ZrS2, sheet by DFT-r2SCAN (remark: without LO-TO splitting) → highest zone-center phonon frequency 349 cm⁻¹